Simulation summary

an antiparallel bilayer of GaSe-type AlTe on InSe midway between AbbA BaaB and AbbA CbbC stacking (sites lettered from the bottom, anions in capitals, strained to a common lattice) was studied in DFT (LDA) (remark: not checked against measurements), where its energy relative to AbbA BaaB stacking equals 17.66 meV per unit cell, its spacing of the atomic planes bounding the van der Waals gap equals 3.254 Å and its out-of-plane potential difference (top minus bottom, in vacuum) equals 165.0 mV.